{"compound": "dried a-SiO2 substrate with strained Si exposed at the surface and free OH at 1.4 groups/nm²", "system": "reaction O-H* + HfCl4 → O-HfCl3* + HCl at a full inhibitor layer of (dimethylamino)trimethylsilane (bound by SiMe3(NMe2) → SiC3H9* + C2H6N*; 0.7 per nm²), 1.45 nm² periodic slab, gas held at 10 Pa", "method": "transition-state theory on rev-vdW-DF2//r²SCAN+rVV10", "remark": "not checked against measurements; one patch of a glass that a learned potential made; the slab has a lower form; with estimated vibrations", "log10 of the site-normalized net reaction rate in s⁻¹ at 150 °C, with competing channels neglected": 2.7, "log10 of the site-normalized net reaction rate in s⁻¹ at 250 °C, with competing channels neglected": 2.0, "log10 of the site-normalized net reaction rate in s⁻¹ at 350 °C, with competing channels neglected": 1.7}
{"compound": "disordered RuO2 layer on Ru(0001), with 3.8 OH per nm² (a model of ruthenium's native oxide)", "system": "reaction O-H* + hexyne → O-(hexyne·H)* (hexyne = 3-hexyne), 1.57 nm² cell, gas at 10 Pa", "method": "transition-state theory on optB88-vdW//r²SCAN+rVV10", "remark": "r2SCAN+rVV10 missed its lab check on sticking probabilities; a structure isn't fully relaxed; its electronic state is in doubt; one patch of a glass that a learned potential made; other bonds change too; the path was followed in a higher electronic state; the product can fall back, so it assumes a further step that takes 1 s; with estimated vibrations", "log10 of the site-normalized net reaction rate in s⁻¹ at 150 °C, with competing channels neglected": -5.6, "log10 of the site-normalized net reaction rate in s⁻¹ at 250 °C, with competing channels neglected": -4.7, "log10 of the site-normalized net reaction rate in s⁻¹ at 350 °C, with competing channels neglected": -4.1, "log10 of the site-normalized net reaction rate in s⁻¹ at 450 °C, with competing channels neglected": -5.0}
{"compound": "a-WO3 surface (4.1 OH nm⁻²) representing the native oxide of tungsten", "system": "reaction O-H* + Ru(EtCp)(dmpd) → O-Ru(dmpd)* + EtCpH (Ru(EtCp)(dmpd) = (2,4-dimethylpentadienyl)(ethylcyclopentadienyl)ruthenium), 1.46 nm² periodic slab, gas held at 10 Pa", "method": "transition-state theory on optB88-vdW//r²SCAN+rVV10", "remark": "r2SCAN+rVV10 missed its lab check on sticking probabilities; one patch of a glass that a learned potential made", "log10 of the site-normalized net reaction rate in s⁻¹ at 150 °C, with competing channels neglected": 3.4, "log10 of the site-normalized net reaction rate in s⁻¹ at 250 °C, with competing channels neglected": 2.8, "log10 of the site-normalized net reaction rate in s⁻¹ at 350 °C, with competing channels neglected": 2.1, "log10 of the site-normalized net reaction rate in s⁻¹ at 450 °C, with competing channels neglected": 1.6}
{"compound": "amorphous HfO2 with 6.7 OH per 100 Å² of surface", "system": "reaction HfCl4 → HfCl3* + Cl* at a full inhibitor layer of FC6H4NH2 (bound by FC6H4NH2 + OH* → C6H5NF* + H2O; 3.3 per nm²), 1.19 nm² periodic slab, gas held at 10 Pa", "method": "transition-state theory on rev-vdW-DF2//r²SCAN+rVV10", "remark": "not checked against measurements; from a constrained structure, not a true saddle; one patch of a glass that a learned potential made; the top may be a constrained point on the way into the layer; the top of the way in, as none of the reaction's own was located; with estimated vibrations", "log10 of the site-normalized net reaction rate in s⁻¹ at 150 °C, with competing channels neglected": -6.3, "log10 of the site-normalized net reaction rate in s⁻¹ at 250 °C, with competing channels neglected": -5.3, "log10 of the site-normalized net reaction rate in s⁻¹ at 350 °C, with competing channels neglected": -4.7}
{"compound": "amorphous InGaZnO4 with 6.9 OH per 100 Å² of surface", "system": "reaction O-H* + Ru(PhEt)(Et-chd) → O-Ru(Et-chd)(PhEt·H)* (Ru(PhEt)(Et-chd) = (1-ethyl-1,4-cyclohexadiene)(ethylbenzene)ruthenium), 1.16 nm² periodic slab, gas held at 10 Pa", "method": "transition-state theory on r²SCAN+rVV10", "remark": "this method missed its lab check on sticking probabilities; a higher saddle may lie on the way; a lower path may exist; an unconfirmed saddle; crowded by its periodic images; from a constrained structure, not a true saddle; one patch of a glass that a learned potential made; the product can fall back, so it assumes a further step that takes 1 s; the slab has a lower form; with estimated vibrations", "log10 of the site-normalized net reaction rate in s⁻¹ at 150 °C, with competing channels neglected": -10.9, "log10 of the site-normalized net reaction rate in s⁻¹ at 250 °C, with competing channels neglected": -11.9, "log10 of the site-normalized net reaction rate in s⁻¹ at 350 °C, with competing channels neglected": -12.6, "log10 of the site-normalized net reaction rate in s⁻¹ at 450 °C, with competing channels neglected": -13.1}
{"compound": "clean Co(0001) surface", "system": "reaction C6H9* + H2O → hexyne + OH* at a full inhibitor layer of 3-hexyne (bound by hexyne → C6H9* + ½ H2; 3.4 per nm²), 1.47 nm² periodic slab, gas held at 10 Pa", "method": "transition-state theory on rev-vdW-DF2//r²SCAN+rVV10", "remark": "r2SCAN+rVV10 missed its lab check on layers' densities and losses; a higher saddle may lie on the way; the loss may only thin the layer", "log10 of the site-normalized net reaction rate in s⁻¹ at 150 °C, with competing channels neglected": -8.0, "log10 of the site-normalized net reaction rate in s⁻¹ at 250 °C, with competing channels neglected": -6.3, "log10 of the site-normalized net reaction rate in s⁻¹ at 350 °C, with competing channels neglected": -5.1, "log10 of the site-normalized net reaction rate in s⁻¹ at 450 °C, with competing channels neglected": -4.2}
{"compound": "bare Ru(0001)", "system": "reaction C8H18O3P* → C8H17* + HO3P* at a full inhibitor layer of octylphosphonic acid (bound by OctPO3H2 → PC8H18O3* + ½ H2; 5.7 per nm²), 1.57 nm² cell", "method": "transition-state theory on r²SCAN+rVV10", "remark": "this method missed its lab check on layers' densities and losses; a product that is written as adsorbed lies loose; faster ways of decomposing weren't searched; the product can fall back, so it assumes a further step that takes 1 s; the products may lie far above their lowest places; with estimated vibrations", "log10 of the site-normalized net reaction rate in s⁻¹ at 150 °C, with competing channels neglected": -22.9, "log10 of the site-normalized net reaction rate in s⁻¹ at 250 °C, with competing channels neglected": -15.9, "log10 of the site-normalized net reaction rate in s⁻¹ at 350 °C, with competing channels neglected": -12.0, "log10 of the site-normalized net reaction rate in s⁻¹ at 450 °C, with competing channels neglected": -10.3}
{"compound": "amorphous Al2O3 with 7.2 OH per 100 Å² of surface", "system": "reaction O-[C5H10F3Si]* + MoO2Cl2 → O-MoOCl2(O[C5H10F3Si])* at a full inhibitor layer of (dimethylamino)dimethyl(3,3,3-trifluoropropyl)silane (bound by SiMe2(C2H4CF3)(NMe2) + H* → SiC5H10F3* + C2H7N; 1.8 per nm²), 1.11 nm² periodic slab, gas held at 10 Pa", "method": "transition-state theory on r²SCAN+rVV10", "remark": "not checked against measurements; one patch of a glass that a learned potential made; the product can fall back, so it assumes a further step that takes 1 s; the slab has a lower form; with estimated vibrations", "log10 of the site-normalized net reaction rate in s⁻¹ at 250 °C, with competing channels neglected": -8.2, "log10 of the site-normalized net reaction rate in s⁻¹ at 400 °C, with competing channels neglected": -9.7, "log10 of the site-normalized net reaction rate in s⁻¹ at 550 °C, with competing channels neglected": -10.7}